crystal; symmetry; case; functional; result
SrCuPb; I41md; -; PET-MAD-S 1.6 (machine-learned potential); lowest ω_opt(Γ) (< 0 if imaginary) 45.72 cm-1
zinc-blende SiGe; F-43m; +1.2% biaxial strain in the (111) plane; Tersoff (force field); average volume per atom 21.7 Å^3/atom
V7Rh; Im-3m; -; DFT-PBEsol; bulk modulus K 218 GPa
AgZn3InS5; P1; -; DFT (r2SCAN); longest In bond length in the first coordination shell 2.510 Å